Computed values

Q: What does r2SCAN+rVV10 give for the BF3 adsorption complex on clean Ta(110) (coverage 0.81 per nm², intact)?
A: The deformation energy of the substrate is 0.23 eV, the E_def(adsorbate) is 2.02 eV, the interaction energy of the deformed adsorbate and surface is -3.34 eV, the change in nonlocal dispersion energy on adsorption is -0.25 eV, the zero-point vibrational energy difference upon adsorption is -0.02 eV and the highest harmonic wavenumber of the adsorbate is 988 cm⁻¹.

Task: estimate the r2SCAN+rVV10 result for SiMe3Cl adsorbed on Ge(100)-(2×1), with one H on each dimer atom (coverage 0.78 per nm², intact).
Answer: deformation energy of the substrate 0.02 eV, E_def(adsorbate) 0.01 eV, interaction energy of the deformed adsorbate and surface -0.36 eV and change in nonlocal dispersion energy on adsorption -0.29 eV

Q: What does r2SCAN+rVV10 give for Si(NMe2)4 adsorbed on α-cristobalite SiO2(101) with 4.9 single silanols per nm² (coverage 0.61 per nm², intact)?
A: The deformation energy of the substrate is 0.22 eV, the E_def(adsorbate) is 0.11 eV, the interaction energy of the deformed adsorbate and surface is -1.32 eV and the change in nonlocal dispersion energy on adsorption is -0.46 eV.

Task: estimate the r2SCAN+rVV10 result for acetylacetone (enol) adsorbed on TiN(111), with a full layer of O in the places of the next N (coverage 1.08 per nm², intact) (remark: an idealized termination; at best metastable, as a reacted form is lower in r2SCAN+rVV10; a bond of the surface opens).
Answer: deformation energy of the substrate 1.64 eV, E_def(adsorbate) 1.16 eV, interaction energy of the deformed adsorbate and surface -3.83 eV and change in nonlocal dispersion energy on adsorption -0.37 eV

Task: estimate the r2SCAN+rVV10 result for the Cl adatom on Co(0001) with 1 ML of fcc-site H (coverage 1.19 per nm²).
Answer: deformation energy of the substrate 0.93 eV, interaction energy of the deformed adsorbate and surface -3.49 eV, change in nonlocal dispersion energy on adsorption -0.19 eV, zero-point vibrational energy difference upon adsorption 0.03 eV and highest harmonic wavenumber of the adsorbate 296 cm⁻¹

Q: What does r2SCAN+rVV10 give for atomic F adsorbed on bare Ni(100) (coverage 1.04 per nm²)?
A: The deformation energy of the substrate is 0.09 eV, the interaction energy of the deformed adsorbate and surface is -4.66 eV, the change in nonlocal dispersion energy on adsorption is -0.08 eV, the zero-point vibrational energy difference upon adsorption is 0.03 eV and the highest harmonic wavenumber of the adsorbate is 336 cm⁻¹.

Q: What does r2SCAN+rVV10 give for atomic H adsorbed on β-Si3N4(0001) with 6.0 Cl and 6.0 NH per nm² (coverage 0.67 per nm²)?
A: The deformation energy of the substrate is 0.01 eV, the interaction energy of the deformed adsorbate and surface is -0.09 eV, the change in nonlocal dispersion energy on adsorption is -0.05 eV, the zero-point vibrational energy difference upon adsorption is 0.05 eV and the highest harmonic wavenumber of the adsorbate is 341 cm⁻¹.

Q: What does r2SCAN+rVV10 give for EtOH adsorbed on Si0.5Ge0.5(100)-(2×1), with one Cl on each dimer atom (coverage 0.82 per nm², intact) (remark: one random arrangement of the alloy)?
A: The deformation energy of the substrate is 0.19 eV, the E_def(adsorbate) is 0.01 eV, the interaction energy of the deformed adsorbate and surface is -0.58 eV and the change in nonlocal dispersion energy on adsorption is -0.25 eV.

Q: What does r2SCAN+rVV10 give for SiH2(NMe2)2 adsorbed on Si(100)-(2×1), with one OH and one H on each dimer, and every OH on the same side of the row (coverage 0.85 per nm², intact)?
A: The deformation energy of the substrate is 0.27 eV, the E_def(adsorbate) is 0.14 eV, the interaction energy of the deformed adsorbate and surface is -1.29 eV and the change in nonlocal dispersion energy on adsorption is -0.42 eV.

Task: estimate the r2SCAN+rVV10 result for H2O on clean monoclinic ZrO2(-111) (coverage 0.75 per nm², intact) (remark: at best metastable, as a reacted form is lower in r2SCAN+rVV10).
Answer: deformation energy of the substrate 0.35 eV, E_def(adsorbate) 0.15 eV, interaction energy of the deformed adsorbate and surface -1.84 eV, change in nonlocal dispersion energy on adsorption -0.15 eV, zero-point vibrational energy difference upon adsorption 0.09 eV and highest harmonic wavenumber of the adsorbate 3813 cm⁻¹

Task: estimate the r2SCAN+rVV10 result for Ta(NMe2)5 adsorbed on amorphous HfO2 with 6.7 OH per nm² (coverage 0.84 per nm², intact) (remark: one small patch, and a learned potential made the glass; a bond of the surface opens).
Answer: deformation energy of the substrate 1.22 eV, E_def(adsorbate) 1.80 eV, interaction energy of the deformed adsorbate and surface -4.73 eV and change in nonlocal dispersion energy on adsorption -0.82 eV

Q: What does r2SCAN+rVV10 give for Mo(NMe2)4 adsorbed on hydroxylated α-Al2O3(0001), with 15.3 bridging OH per nm² (coverage 0.73 per nm², intact)?
A: The deformation energy of the substrate is 0.02 eV, the E_def(adsorbate) is 0.10 eV, the interaction energy of the deformed adsorbate and surface is -0.94 eV and the change in nonlocal dispersion energy on adsorption is -0.56 eV.

Task: estimate the r2SCAN+rVV10 result for (benzene)(1,3-cyclohexadiene)ruthenium adsorbed on bare RuO2(110) (coverage 0.85 per nm², intact) (remark: partly dissociated, with a bond stretched by over 18%; the slab's magnetism is unchecked; the slab's magnetism is probably much exaggerated; at best metastable, as a reacted form is lower in r2SCAN+rVV10).
Answer: deformation energy of the substrate 0.37 eV, E_def(adsorbate) 2.44 eV, interaction energy of the deformed adsorbate and surface -4.60 eV and change in nonlocal dispersion energy on adsorption -0.93 eV

Q: What does r2SCAN+rVV10 give for SiMe2Cl2 adsorbed on bare NiSi(010), in the setting Pnma, whose b is the shortest axis (coverage 0.89 per nm², intact) (remark: the thin slab distorts; the surface is metastable, as it has a lower form; at best metastable, as a reacted form is lower in r2SCAN+rVV10)?
A: The deformation energy of the substrate is 0.09 eV, the E_def(adsorbate) is 0.02 eV, the interaction energy of the deformed adsorbate and surface is -0.81 eV and the change in nonlocal dispersion energy on adsorption is -0.40 eV.

Q: What does r2SCAN+rVV10 give for the CO2 adsorption complex on clean Pt(111) (coverage 0.94 per nm², intact)?
A: The deformation energy of the substrate is 0.00 eV, the E_def(adsorbate) is 0.00 eV, the interaction energy of the deformed adsorbate and surface is -0.27 eV, the change in nonlocal dispersion energy on adsorption is -0.17 eV, the zero-point vibrational energy difference upon adsorption is 0.01 eV and the highest harmonic wavenumber of the adsorbate is 2384 cm⁻¹.

Task: estimate the r2SCAN+rVV10 result for WCl5 on 1 ML OH-capped 4H-SiC(0001) (one OH atop each top Si) (coverage 1.02 per nm², intact) (remark: an idealized termination).
Answer: deformation energy of the substrate 0.01 eV, E_def(adsorbate) 0.00 eV, interaction energy of the deformed adsorbate and surface -0.47 eV, change in nonlocal dispersion energy on adsorption -0.34 eV, zero-point vibrational energy difference upon adsorption 0.01 eV and highest harmonic wavenumber of the adsorbate 420 cm⁻¹